DFT results

| formula | symmetry | case | theory | remark | top optical phonon [cm⁻¹] |
|---|---|---|---|---|---|
| PbSnTeSe | P2_1/m, #11 | under +3.6% shear between [100] and [010] | DFT (r2SCAN) | without LO-TO splitting | 125 |